a-In–Ga–Zn–O with cation ratio In:Ga:Zn = 1:1:2, Ga atom (with a share of the trapped electrons; neighbours O at 1.86, 1.94 and 2.00 Å; nearest metal Zn at 2.47 Å; 1.85 Å from the defect) at an O vacancy (charge 0; the missing O was bonded to 2 Ga and 1 Zn; nearest metals Zn at 1.5 Å, Ga at 1.8 Å, Ga at 2.1 Å, Zn at 3.1 Å and Zn at 3.3 Å) by r2SCAN (remark: not checked against measurements; a learned potential made the glass; includes a lasting rearrangement of the glass; with the core hole its sign may differ) => initial-state Ga 1s binding-energy shift (relative to its element's mean in the defect-free film) 0.11 eV, initial-state Ga 1s binding-energy shift (relative to the same atom without the defect) -0.26 eV